Simulation summary

R3m InGaZnO4 with Nb substituted for 4% of the Ga atoms (4.9×10²⁰ cm⁻³), periodically doped crystal, Ga and Zn segregated by layer, neutral dopants in a C_s configuration, cell held at the pristine r2SCAN size and shape, no spin-orbit interaction by LAK on r2SCAN geometries (remark: not checked against measurements) → band velocity relative to the undoped band's (corrected for the array's band folding, at the Fermi surface) 0.98, spectral weight kept by the unfolded band (at the Fermi surface) 97 %, share of the band on Nb (at the Fermi surface) 0.8 %, share of the band on the replaced atom before doping (at the Fermi surface) 0.6 %
W_Ti-doped cubic SrTiO3 (Pm-3m) at 6.25% Ti-site occupancy (1.0×10^21 cm^-3), regularly spaced neutral dopants, constrained to the pristine r2SCAN cell, no SO coupling by TASK on r2SCAN geometries (remark: not checked against measurements) → band velocity relative to the undoped band's (corrected for the array's band folding, at the Fermi surface) 1.03, spectral weight kept by the unfolded band (at the Fermi surface) 73 %, share of the band on W (at the Fermi surface) 8.9 %, share of the band on the replaced atom before doping (at the Fermi surface) 6.1 %
N-site-doped InN (P63mc, [Te]/([Te]+[N]) = 6.25%, N_Te = 2.0×10²¹ cm⁻³), regularly spaced neutral dopants, constrained to the pristine r2SCAN cell, no SO coupling by LAK on r2SCAN geometries (remark: not checked against measurements) → band velocity relative to the undoped band's (corrected for the array's band folding, at the Fermi surface) 0.97, spectral weight kept by the unfolded band (at the Fermi surface) 77 %, share of the band on Te (at the Fermi surface) 1.3 %, share of the band on the replaced atom before doping (at the Fermi surface) 3.7 %
In2O3 (cubic, Ia-3) with 4.17% I occupancy of the O sublattice (1.9×10²¹ cm⁻³), regularly spaced neutral dopants, constrained to the pristine r2SCAN cell, no SO coupling by LAK on r2SCAN geometries (remark: not checked against measurements) → band velocity relative to the undoped band's (corrected for the array's band folding, at the Fermi surface) 0.97, spectral weight kept by the unfolded band (at the Fermi surface) 87 %, share of the band on I (at the Fermi surface) 3.1 %, share of the band on the replaced atom before doping (at the Fermi surface) 1.9 %